Calculated properties

1. AlN (aluminum nitride), Co replacing Al, charge -2, spin 1, about C1 symmetry, nucleus: Al with 4 N at 1.88 to 1.89 Å, 5.02 Å from the atom with the most spin: HSE (remark: the isotropic part lacks core polarization) principal ²⁷Al hyperfine coupling of smallest magnitude 2.47 MHz, intermediate-magnitude principal value of the ²⁷Al hyperfine tensor 2.48 MHz, largest-magnitude principal value of the ²⁷Al hyperfine tensor 3.54 MHz
2. uncovered (111) face of copper, Mo atom (in F5Mo; bonded to 5 F, and to Cu of the surface) of the adsorbed product of the step MoF6 → MoF5* + F*, surface coverage 1.14 nm⁻²: PBEsol ΔSCF on r2SCAN+rVV10 geometries (remark: its lab check passed, but had no case like this; may be in another magnetic state; its calibration, in a metal, may not carry over; the product may have lower forms; less sure for a transition metal in a compound) Mo 3d5/2 binding energy (referenced to the Fermi level, calibrated to one measured line) 229.28 eV
3. H_i defect in amorphous Sn-Zn oxide, cation ratio Sn:Zn = 1:2, 154-atom model no. 6, EF = E_CBM, chemical potential from ½H₂: r²SCAN (remark: a learned potential made the glass; the activation energy is too high, to judge by measurements on In-Ga-Zn oxides) sum of the lowest formation energy and the long-range migration barrier, charge +1 0.07 eV
4. single Cr adatom at a type-A step edge (square microfacet) of Ru(0001): RPBE (remark: functionals disagree on its spin) step-foot site energy referenced to the terrace -0.877 eV
5. the reaction Al(CH3CH(CH2)CH3)2* + ZrCpCl3* → Al(CH3CH(CH2)CH3)2Cl* + ZrCpCl2* on Al-terminated D023-ZrAl3(110): RPBE//rev-vdW-DF2 (remark: only an estimate, as no saddle converged) transition-state energy relative to the separately adsorbed reactants 0.42 eV
6. amorphous ZrO2 between Pt(111) electrodes, mean line of the regular O atoms 3 to 5.5 Å from the metal in the amorphous ZrO2 in a stack: LAK ΔSCF on r2SCAN geometries (remark: one small model of the interface; the oxide's binding energies are probably too high) O 1s BE (vs. EF, calibrated to one measured line) 529.13 eV
7. Ni₃Al (trinickel aluminide) (space group Pm-3m, cubic), P interstitial migration, kick-out path with P replacing Ni, in 1 bar P2, treated as a dilute solid solution with no compound precipitation: r2SCAN+rVV10 + harmonic transition-state theory on rescaled r2SCAN geometries and vibrations (remark: not checked against measurements; run without spin, though r2SCAN would give the crystal moments) log₁₀ of the permeability Φ (atoms m⁻¹ s⁻¹) at 800 °C 12.4
8. dissociation of adsorbed O₃ into O₂* and O* on Ir(211) bearing 1.6 hexafluoroacetylacetonate per nm², 1.82 nm² cell, hfac: hexafluoroacetylacetonate: RPBE//rev-vdW-DF2 (remark: a stray imaginary mode, so a lower structure may lie near; no saddle was found on the path) energy of the highest point on the proposed reaction path with respect to the isolated adsorbed products 3.06 eV, barrier along the proposed path, relative to the gas-phase reactant -2.80 eV
9. GaSb (gallium antimonide), interstitial Co: r2SCAN+rVV10 (remark: a lower state may be missing) no. of unpaired e⁻ (charge +1) 2, no. of unpaired e⁻ (charge 0) 1, Co site-projected magnetic moment inside the PAW augmentation sphere, defect charge +1 1.86 μB, Co site-projected magnetic moment inside the PAW augmentation sphere, defect charge 0 1.22 μB
10. the gas-phase protolysis IrCl(CO)3 + HI → IrI(CO)3 + HCl: ωB97M-V//ωB97X-D3(BJ) (remark: this method missed its lab check on activation energies) 298 K activation enthalpy for the singlet channel measured from the separated-reactant asymptote 23.8 kJ mol⁻¹
11. gaseous CoF(OH), name: fluoro(hydroxo)cobalt: binary-encounter-Bethe (BEB) theory on Hartree-Fock orbitals with an ωB97M-V threshold (remark: not checked against measurements; its ionization threshold is unsure) total electron-impact ionization cross section at 12 eV 0.0301 Å², total electron-impact ionization cross section at 15 eV 0.279 Å², total electron-impact ionization cross section at 20 eV 1.17 Å²
12. gallium zinc oxide (amorphous, 2 Ga per 1 Zn), O atom (bonded to 3 Ga; 3.43 Å from the defect) at an O vacancy (charge +2; the missing O was bonded to 3 Ga; nearest metals Ga at 2.5 Å, Ga at 3.3 Å, Zn at 3.3 Å, Zn at 3.4 Å and Ga at 3.5 Å): r²SCAN (remark: not checked against measurements; a learned potential made the glass; includes a lasting rearrangement of the glass; without the cell's charged background, about 0.2 eV higher per unit of positive charge; with the core hole its sign may differ) initial-state ΔBE(O 1s) vs. the O mean in the defect-free film 0.81 eV, initial-state contribution to the O 1s binding energy shift, referenced to the same atom with no defect present 0.42 eV
13. amorphous mixed oxide of indium, gallium and zinc in the atomic proportions 2:3:1, In atom (bonded to 6 O; 2.58 Å from the defect) at an O vacancy (charge +2; the missing O was bonded to 1 In and 2 Ga; nearest metals Ga at 2.3 Å, Ga at 2.4 Å, In at 2.6 Å, Zn at 2.8 Å and Ga at 3.1 Å): LAK on r2SCAN geometries (remark: such values missed their lab check, which had only other elements; a learned potential made the glass; includes a lasting rearrangement of the glass) ¹¹⁵In C_Q -284 MHz
14. TiAl3 (space group I4/mmm), V on Al's site, the lowest of the inequivalent sites, rich limits set by the pure elements or spontaneous vacancies, ignoring other compounds: r²SCAN (remark: not checked against measurements) dissolution energy of V from bulk V (Ti-rich) 0.17 eV, dissolution energy of V from bulk V (Al-rich) 0.75 eV
15. alpha-As2Te3 (space group C2/m), Ni on As's site, on the 4i site with 6 Te neighbours at a mean 2.88 Å, with the pure elements as reservoirs: r2SCAN+rVV10 with HSE06 band edges (remark: not checked against measurements) formation energy (EF = Eg/2) -0.04 eV, stable charge state q at midgap EF 0.00 e
16. indium zinc oxide (amorphous, 1 In per 2 Zn), O atom (bonded to 2 In and 2 Zn; 2.77 Å from the defect) at interstitial H (charge +1; as a hydroxyl; nearest metals Zn at 2.4 Å, Zn at 2.5 Å, Zn at 2.5 Å, In at 2.6 Å and Zn at 2.6 Å): HSE06 on r2SCAN geometries (remark: such values missed their lab check; a learned potential made the glass) C_Q(¹⁷O) 2.58 MHz